{"formula": "RbCs2AsF6", "sg": "#225", "case": "-2.4% (110) biaxial strain", "xc": "HSE06", "theoretical band gap [eV]": 5.73}
{"formula": "ZnCoSr3O6", "sg": "#167", "case": "antiferromagnetic order between adjacent (0001) planes", "xc": "HSE06", "magnetic moment [μB per atom]": 0.00}